Formula & Space group & Case & Functional & Remark & Result \\
\hline
Hf4RuRh3 & I4/mmm & - & DFT (PBEsol) & without LO-TO splitting & ω_max(Γ) 172 1/cm \\
CuNiPtTa (100) surface & No. 119 & 5.7 Å thick layer & DFT (PBEsol) & - & E_vac − EF 4.86 eV \\